[PET-MAD-S 1.6 (machine-learned potential)] triclinic IrPd₂Ge₄ in P1̄, no. 2, +2% uniaxial deformation along [001]: volume = 17.0 Å³ per atom